Calculated properties

## HfNbO₄ (C2/m)
r2SCAN results
magnetic moment: 0.0 Bohr magnetons per atom

## CeIn₃ (Pm3̄m)
r2SCAN results
magnetic moment: 0.0 Bohr magnetons per atom

## Cu₂InBSe₄ (I4̄)
PBEsol results
magnetic moment: 0.0 Bohr magnetons per atom

## Ga₂₄ZrSi₅O₄₈ (P2/m)
r2SCANh results
magnetic moment: 0.0 Bohr magnetons per atom

## Sc₂Ni₃P₄ (P4̄m2)
r2SCAN results
magnetic moment: 0.0 Bohr magnetons per atom

## MgPdSi (P63/mmc)
r2SCAN results
magnetic moment: 0.0 Bohr magnetons per atom

## Ga₈Al₈SbAs₈P₇ (P1)
r2SCANh results
magnetic moment: 0.0 Bohr magnetons per atom

## YPtCu (Imm2)
r2SCAN+rVV10 results
magnetic moment: 0.0 Bohr magnetons per atom